First-principles data

amorphous In-Zn-O with In:Zn = 1:2, In atom (bonded to 4 O and 1 H; to 5 O without the defect; 1.86 Å from the defect) at an O vacancy with one H 2.9 Å away (charge -1; as H on metal; the missing O was bonded to 1 In and 3 Zn; the metals nearest to the vacant site are Zn at 1.5 Å, Zn at 1.6 Å, Zn at 1.9 Å, In at 2.7 Å and In at 2.9 Å) by DFT-r2SCAN (remark: such values missed their lab check, which had only other elements; a learned potential made the glass; metals trap two of the electrons, and in HSE06 such forms are almost never as stable as charge +1) => quadrupole coupling C_Q of ¹¹⁵In 230 MHz, field-gradient asymmetry η 0.78
amorphous In-Zn-O with In:Zn = 5:1, In atom (bonded to 6 O; 3.47 Å from the defect) at an O vacancy holding two H (charge 0; as two H on metals; the missing O was bonded to 3 In; nearest metals In at 2.0 Å, In at 2.3 Å, In at 2.5 Å, Zn at 2.9 Å and In at 3.4 Å) by DFT-r2SCAN (remark: such values missed their lab check, which had only other elements; a learned potential made the glass) => quadrupole coupling C_Q of ¹¹⁵In 184 MHz, field-gradient asymmetry η 0.12
amorphous In-Ga oxide (In:Ga = 1:2), In atom (bonded to 5 O and 1 H; to 6 O without the defect; 2.32 Å from the defect) at an O vacancy holding one H (charge +1; as H on metal; the missing O was bonded to 2 In and 1 Ga; nearest metals Ga at 1.7 Å, In at 2.1 Å, In at 2.3 Å, Ga at 3.4 Å and Ga at 3.5 Å) by DFT-r2SCAN (remark: such values missed their lab check, which had only other elements; a learned potential made the glass) => quadrupole coupling C_Q of ¹¹⁵In 327 MHz, field-gradient asymmetry η 0.81
amorphous In-Ga oxide (In:Ga = 1:1), In atom (bonded to 6 O; 3.91 Å from the defect) at an O vacancy (charge 0; the missing O was bonded to 3 In and 1 Ga; nearest metals In at 1.7 Å, Ga at 1.8 Å, In at 2.2 Å, In at 2.6 Å and Ga at 3.0 Å) by HSE06 on r²SCAN geometries (remark: such values missed their lab check, which had only other elements; a learned potential made the glass) => quadrupole coupling C_Q of ¹¹⁵In 260 MHz
amorphous In-Ga-O with In:Ga = 2:1, In atom (bonded to 6 O at 2.11 to 2.34 Å), pristine structure from quench run 6 by DFT-r2SCAN (remark: such values missed their lab check, which had only other elements; a learned potential made the glass) => quadrupole coupling C_Q of ¹¹⁵In 123 MHz, field-gradient asymmetry η 0.15
amorphous In-Ga-Zn oxide (In:Ga:Zn = 3:2:1), In atom (bonded to 4 O; to 5 O without the defect; 2.21 Å from the defect) at an O vacancy (charge +2; the missing O was bonded to 1 In, 1 Ga and 1 Zn; nearest metals Ga at 2.1 Å, Zn at 2.1 Å, In at 2.2 Å, Ga at 3.1 Å and Ga at 3.3 Å) by LAK on r²SCAN geometries (remark: such values missed their lab check, which had only other elements; a learned potential made the glass; the sign means little, as η is near 1) => quadrupole coupling C_Q of ¹¹⁵In -179 MHz
In-Ga-Zn oxide (amorphous, 2:3:1 metal atomic ratio), In atom (bonded to 6 O; 3.92 Å from the defect) at an O vacancy with one H 2.9 Å away (charge -1; as H on metal; the missing O was bonded to 2 In and 2 Ga; the metals nearest to the vacant site are Zn at 0.9 Å, In at 2.2 Å, In at 2.4 Å, Ga at 2.6 Å and Zn at 3.4 Å) by LAK on r²SCAN geometries (remark: such values missed their lab check, which had only other elements; a learned potential made the glass; metals trap two of the electrons, and in HSE06 such forms are almost never as stable as charge +1) => quadrupole coupling C_Q of ¹¹⁵In -133 MHz
amorphous In-Zn-O with In:Zn = 2:1, In atom (bonded to 5 O; to 6 O without the defect; 3.92 Å from the defect) at an O vacancy holding one H (charge +1; as H on metal; the missing O was bonded to 3 In and 1 Zn; nearest metals In at 1.9 Å, In at 2.3 Å, In at 2.3 Å, Zn at 2.7 Å and In at 3.3 Å) by LAK on r²SCAN geometries (remark: such values missed their lab check, which had only other elements; a learned potential made the glass) => quadrupole coupling C_Q of ¹¹⁵In -280 MHz
amorphous In-Ga-Zn oxide (In:Ga:Zn = 1:1:4), In atom (bonded to 6 O; 2.70 Å from the defect) at interstitial H (charge +1; as a hydroxyl; nearest metals Zn at 2.4 Å, Ga at 2.4 Å, Zn at 2.6 Å, In at 2.7 Å and Ga at 2.8 Å) by LAK on r²SCAN geometries (remark: such values missed their lab check, which had only other elements; a learned potential made the glass; includes a lasting rearrangement of the glass) => quadrupole coupling C_Q of ¹¹⁵In -214 MHz
In-Ga-Zn oxide (amorphous, 2:1:3 metal atomic ratio), In atom (with a share of the trapped electrons; neighbours O at 2.05, 2.15, 2.39 and 2.60 Å; nearest metal Zn at 2.55 Å; 3.89 Å from the defect) at an O vacancy holding one H (charge -1; as H on metal; the missing O was bonded to 3 In and 1 Zn; nearest metals In at 2.0 Å, Zn at 2.4 Å, In at 2.4 Å, In at 2.5 Å and Zn at 2.9 Å) by LAK on r²SCAN geometries (remark: such values missed their lab check, which had only other elements; a learned potential made the glass; metals trap two of the electrons, and in HSE06 such forms are almost never as stable as charge +1; includes a lasting rearrangement of the glass; the sign means little, as η is near 1) => quadrupole coupling C_Q of ¹¹⁵In -439 MHz, field-gradient asymmetry η 0.92
amorphous In-Ga-Zn oxide (In:Ga:Zn = 3:1:1), In atom (bonded to 6 O; to 5 O without the defect; 3.31 Å from the defect) at an O vacancy with one H 3.4 Å away (charge -1; as H on metal; the missing O was bonded to 2 In, 1 Ga and 1 Zn; the metals nearest to the vacant site are In at 1.9 Å, In at 1.9 Å, In at 2.5 Å, Zn at 2.5 Å and Ga at 3.3 Å) by DFT-r2SCAN (remark: such values missed their lab check, which had only other elements; a learned potential made the glass; metals trap two of the electrons, and in HSE06 such forms are almost never as stable as charge +1) => quadrupole coupling C_Q of ¹¹⁵In -124 MHz, field-gradient asymmetry η 0.34
amorphous In-Ga-O with In:Ga = 3:1, In atom (bonded to 5 O; to 4 O without the defect; 3.77 Å from the defect) at an O vacancy (charge +2; the missing O was bonded to 2 In and 2 Ga; nearest metals Ga at 2.3 Å, In at 2.3 Å, Ga at 2.4 Å, In at 2.6 Å and Ga at 3.4 Å) by HSE06 on r²SCAN geometries (remark: such values missed their lab check, which had only other elements; a learned potential made the glass; includes a lasting rearrangement of the glass) => quadrupole coupling C_Q of ¹¹⁵In -178 MHz
amorphous In-Ga-Zn oxide (In:Ga:Zn = 10:1:1), In atom (bonded to 6 O at 2.10 to 2.24 Å), defect-free, quenched sample 7 by DFT-r2SCAN (remark: such values missed their lab check, which had only other elements; a learned potential made the glass) => quadrupole coupling C_Q of ¹¹⁵In 228 MHz, field-gradient asymmetry η 0.51
In-Ga-Zn oxide (amorphous, 1:3:6 metal atomic ratio), In atom (bonded to 5 O; 3.75 Å from the defect) at an O vacancy (charge 0; the missing O was bonded to 1 Ga and 3 Zn; nearest metals Ga at 1.6 Å, Zn at 1.7 Å, Zn at 1.8 Å, Zn at 2.7 Å and Zn at 3.0 Å) by HSE06 on r²SCAN geometries (remark: such values missed their lab check, which had only other elements; a learned potential made the glass) => quadrupole coupling C_Q of ¹¹⁵In 265 MHz
In-Ga-Zn oxide (amorphous, 5:1:3 metal atomic ratio), In atom (bonded to 4 O; to 5 O without the defect; 2.56 Å from the defect) at an O vacancy (charge +2; the missing O was bonded to 2 In and 2 Zn; nearest metals In at 2.1 Å, Zn at 2.2 Å, In at 2.6 Å, Zn at 2.8 Å and In at 3.4 Å) by DFT-r2SCAN (remark: such values missed their lab check, which had only other elements; a learned potential made the glass) => quadrupole coupling C_Q of ¹¹⁵In 273 MHz, field-gradient asymmetry η 0.62
amorphous In-Ga-Zn oxide (In:Ga:Zn = 1:2:1), In atom (bonded to 6 O at 2.13 to 2.34 Å), defect-free, quenched sample 6 by HSE06 on r²SCAN geometries (remark: such values missed their lab check, which had only other elements; a learned potential made the glass) => quadrupole coupling C_Q of ¹¹⁵In 170 MHz
In-Ga-Zn oxide (amorphous, 1:1:2 metal atomic ratio), In atom (with a share of the trapped electrons; neighbours O at 2.14, 2.20, 2.31 and 2.34 Å; nearest metal Zn at 2.75 Å; 1.69 Å from the defect) at an O vacancy with one H 4.3 Å away (charge -1; as H on metal; the missing O was bonded to 2 In and 2 Zn; the metals nearest to the vacant site are In at 1.7 Å, Zn at 1.9 Å, Zn at 2.0 Å, Zn at 2.6 Å and Zn at 3.3 Å) by DFT-r2SCAN (remark: such values missed their lab check, which had only other elements; a learned potential made the glass; it may ionize in a larger cell; metals trap two of the electrons, and in HSE06 such forms are almost never as stable as charge +1; includes a lasting rearrangement of the glass; the sign means little, as η is near 1) => quadrupole coupling C_Q of ¹¹⁵In 149 MHz, field-gradient asymmetry η 0.99
In-Ga-Zn oxide (amorphous, 4:1:1 metal atomic ratio), In atom (bonded to 4 O; to 5 O without the defect; 2.27 Å from the defect) at an O vacancy with one H 4.2 Å away (charge -1; as H on metal; the missing O was bonded to 1 In and 2 Ga; the metals nearest to the vacant site are Zn at 1.7 Å, In at 1.8 Å, In at 2.3 Å, In at 2.4 Å and Ga at 3.5 Å) by DFT-r2SCAN (remark: such values missed their lab check, which had only other elements; a learned potential made the glass; metals trap two of the electrons, and in HSE06 such forms are almost never as stable as charge +1) => quadrupole coupling C_Q of ¹¹⁵In 276 MHz, field-gradient asymmetry η 0.49
amorphous In-Zn oxide (In:Zn = 1:1), In atom (bonded to 5 O; to 6 O without the defect; 3.78 Å from the defect) at an O vacancy holding one H (charge +1; as H on metal; the missing O was bonded to 1 In and 2 Zn; nearest metals Zn at 1.8 Å, Zn at 1.9 Å, In at 2.4 Å, In at 3.4 Å and Zn at 3.5 Å) by DFT-r2SCAN (remark: such values missed their lab check, which had only other elements; a learned potential made the glass) => quadrupole coupling C_Q of ¹¹⁵In 176 MHz, field-gradient asymmetry η 0.65
amorphous In2O3 (a-In2O3), In atom (bonded to 6 O; 2.30 Å from the defect) at an O vacancy (charge 0; the missing O was bonded to 4 In; nearest metals In at 1.7 Å, In at 2.0 Å, In at 2.3 Å, In at 2.7 Å and In at 3.4 Å) by HSE06 on r²SCAN geometries (remark: such values missed their lab check, which had only other elements; a learned potential made the glass; the sign means little, as η is near 1) => quadrupole coupling C_Q of ¹¹⁵In 205 MHz
In-Ga-Zn oxide (amorphous, 5:1:6 metal atomic ratio), In atom (bonded to 5 O and 1 H; to 5 O without the defect; 2.27 Å from the defect) at interstitial H (charge -1; as H on metal; nearest metals Zn at 1.7 Å, Zn at 1.9 Å, In at 2.3 Å, Zn at 2.5 Å and Zn at 3.1 Å) by LAK on r²SCAN geometries (remark: such values missed their lab check, which had only other elements; a learned potential made the glass; usually not the lowest form at this charge; includes a lasting rearrangement of the glass) => quadrupole coupling C_Q of ¹¹⁵In 269 MHz
In-Ga-Zn oxide (amorphous, 1:4:1 metal atomic ratio), In atom (with a share of the trapped electrons; neighbours O at 2.25, 2.30, 2.31, 2.40 and 2.64 Å; nearest metal Zn at 3.27 Å; 2.5 Å from the defect) at an O vacancy holding one H (charge -1; as H on metal; the missing O was bonded to 1 In, 1 Ga and 1 Zn; nearest metals Zn at 2.2 Å, Ga at 2.2 Å, In at 2.5 Å, Ga at 2.8 Å and Zn at 3.1 Å) by DFT-r2SCAN (remark: such values missed their lab check, which had only other elements; a learned potential made the glass; it may ionize in a larger cell; metals trap two of the electrons, and in HSE06 such forms are almost never as stable as charge +1) => quadrupole coupling C_Q of ¹¹⁵In 165 MHz, field-gradient asymmetry η 0.33
amorphous In-Ga-O with In:Ga = 1:5, In atom (bonded to 6 O at 2.12 to 2.40 Å), pristine structure from quench run 7 by HSE06 on r²SCAN geometries (remark: such values missed their lab check, which had only other elements; a learned potential made the glass) => quadrupole coupling C_Q of ¹¹⁵In 134 MHz
amorphous InGaZnO4, In atom (bonded to 6 O; 3.58 Å from the defect) at an O vacancy with one H 2.1 Å away (charge -1; as H on metal; the missing O was bonded to 1 Ga and 2 Zn; the metals nearest to the vacant site are Zn at 1.4 Å, Ga at 1.6 Å, Zn at 2.8 Å, Zn at 3.4 Å and Zn at 3.6 Å) by LAK on r²SCAN geometries (remark: such values missed their lab check, which had only other elements; a learned potential made the glass; metals trap two of the electrons, and in HSE06 such forms are almost never as stable as charge +1) => quadrupole coupling C_Q of ¹¹⁵In 186 MHz
amorphous In-Zn-O with In:Zn = 1:5, In atom (bonded to 6 O at 2.14 to 2.30 Å), pristine structure from quench run 4 by DFT-r2SCAN (remark: such values missed their lab check, which had only other elements; a learned potential made the glass) => quadrupole coupling C_Q of ¹¹⁵In -88 MHz, field-gradient asymmetry η 0.48